{"compound": "tetragonal La₂PdPt₃Ga₄", "space_group": "#115", "method": "DFT-r2SCAN", "Fermi-level density of states g(EF) in the presence of SOC [per eV per atom]": 0.58}
{"compound": "Mg6AgAu3", "space_group": "P21/m", "method": "DFT-r2SCAN", "Fermi-level density of states g(EF) in the presence of SOC [per eV per atom]": 0.28}
{"compound": "rhombohedral Y₈Si₃AsTe₃", "space_group": "#166", "method": "r2SCAN+rVV10", "Fermi-level density of states g(EF) in the presence of SOC [per eV per atom]": 0.27}
{"compound": "tetragonal HfNi₂Rh", "space_group": "#123", "method": "DFT-r2SCAN", "Fermi-level density of states g(EF) in the presence of SOC [per eV per atom]": 0.56, "cohesive energy with SOC [eV atom⁻¹]": 5.71}
{"compound": "tetragonal NbFeIrPt", "space_group": "#119", "method": "DFT-r2SCAN", "Fermi-level density of states g(EF) in the presence of SOC [per eV per atom]": 0.51, "cohesive energy with SOC [eV atom⁻¹]": 6.15}
{"compound": "orthorhombic WPt₂", "space_group": "#63", "method": "DFT-r2SCAN", "Fermi-level density of states g(EF) in the presence of SOC [per eV per atom]": 0.41, "cohesive energy with SOC [eV atom⁻¹]": 6.28}
{"compound": "rhombohedral BaAg₂Au", "space_group": "#166", "method": "DFT-r2SCAN", "Fermi-level density of states g(EF) in the presence of SOC [per eV per atom]": 0.41}
{"compound": "orthorhombic Ba₅In₂Bi₆", "space_group": "#55", "method": "r2SCAN+rVV10", "Fermi-level density of states g(EF) in the presence of SOC [per eV per atom]": 0.07}
{"compound": "Yb2Pt(BO3)2", "space_group": "P-1", "method": "DFT-r2SCAN", "Fermi-level density of states g(EF) in the presence of SOC [per eV per atom]": 0.73}
{"compound": "tetragonal YbHfIr₂", "space_group": "#123", "method": "DFT-r2SCAN", "Fermi-level density of states g(EF) in the presence of SOC [per eV per atom]": 1.39}
{"compound": "cubic Cs₂NaHgF₆", "space_group": "#225", "method": "DFT-r2SCAN", "Fermi-level density of states g(EF) in the presence of SOC [per eV per atom]": 0.65}
{"compound": "tetragonal Hf₄AlGe₇", "space_group": "#119", "method": "DFT-r2SCAN", "Fermi-level density of states g(EF) in the presence of SOC [per eV per atom]": 0.20}